Simulation summary

orthorhombic CaNbO3, (210) slab / r²SCAN / surface energy 1.41 J/m2
SrYPd2 (P21/m, monoclinic), (100) slab / r2SCAN+rVV10 / surface energy 0.82 J/m2
CaHo2Te2Se2 (P2/m, monoclinic), (111) slab / r2SCAN+rVV10 / surface energy 0.49 J/m2
Sc2ZrN2 (Immm, orthorhombic), (103) slab / r²SCAN / surface energy 1.51 J/m2